Computed values

Within r²SCAN on r²SCAN+rVV10 geometries, a surface Hf atom (bonded to 6 O, and to Cl of the adsorbate; 1.0 Å below the adsorbate-free surface's top heavy atom) beside reacted TaCl5 (split into Cl4Ta (on Hf and O) and Cl (on Hf)) on bare (001) surface of monoclinic HfO₂ (adsorbate coverage of 0.95 per nm²) (remark: the surface is metastable, as it has a lower form; other products may be lower) is found to have a net Bader charge of the hafnium atom in the ground state of 2.63 e and a QTAIM charge of Hf in the presence of the core hole, including the hole's charge of 2.75 e.